DFT results

According to PBEsol, the band of the symmetric C-H stretch of CH3 bonded to N (2 modes per cell) at the reacting site before the step O-H* + (O)2Hf(C5H5)(NMe2)* → (O)3Hf(C5H5)* + HNMe2 (earlier: HfCp(NMe2)3 binds at O-H and loses NMe2 as HNMe2, then the grafted group loses NMe2 as HNMe2 to another O-H) on OH-terminated amorphous SiO2 (4.1 OH nm⁻²) (in-plane cell area of 1.5 nm²) (remark: not checked against measurements; one small patch, and a learned potential made the glass) has an absolute IR intensity A per cell (E-field perpendicular to the surface) of 2.2 km/mol.